When Ba2CuSiS [#194] is calculated with a learned potential, on a structure that the potential relaxed and DFT didn't, the V_MLIP (MLIP-relaxed geometry, not DFT-relaxed) is 27.76 Å³ per atom, the E_f (MLIP energy and geometry, not DFT-relaxed) is -1.103 eV per atom and the machine-learned force field energy above the hull of competing phases (MLFF-optimised geometry, not optimised by DFT) is 81 meV/atom.
When PtSiS [#29] is calculated with G₀W₀@r²SCAN, the n-type Fermi surface complexity factor Nv*K* from G0W0 is 2.8, the G0W0 electron effective mass along the lightest direction is 0.26 m₀, the largest principal electron effective mass (G₀W₀) is 0.44 m₀, the assured G₀W₀ conduction-band complexity factor is 2.8 and the assured DOS mass md* for electrons from G₀W₀ is 0.62 m₀.